We ran r²SCAN on ordered TiGe0.4Si0.6 (P2/m, #10) (at 1.5 GPa) and found that its longest distance from Ge to its first shell of neighbours is 2.851 Å and its change in volume is -1.073 %.